At the r2SCAN level, AlTc2 (space group No. 139) shows a phonon-limited resistivity at 300 K of 14 μΩ cm.